Calculated properties

Q: What does hybrid DFT (HSE06) give for beta-ZrSi in Cmcm (remark: doubtful: it includes the strain energy of another functional's geometry)?
A: The formation energy is -1.03 eV per atom.
Experiment gives ZrSi (orthorhombic) a formation enthalpy of -35.4 kcal/mol.

Q: What does MACE-MPA-0+D3(BJ) (machine-learned potential) give for monoclinic CaH<sub>4</sub>Se<sub>2</sub>Br<sub>2</sub> in C2/m, no. 12?
A: The formation energy is -0.77 eV per atom.

Q: What does SevenNet-l3i5 (machine-learned potential) give for tetragonal Rb<sub>2</sub>MnI<sub>5</sub>Br in I4mm, no. 107?
A: The formation energy is -1.01 eV per atom.

Q: What does SCAN+rVV10 give for orthorhombic TaRuIrRh in Pmmm, no. 47?
A: The formation energy is -0.61 eV per atom.